DFT-PBEsol predicts that Sn4CuAu3 [P2/m] ([001] axis strained by -3%, remaining dimensions unchanged) has a DOS near E_F (about ±0.2 eV) of 0.318 states/eV per atom, an elastic strain energy of 7.715 meV per atom and a longitudinal stress in uniaxial tension (+) or compression (−) of -3.909 GPa.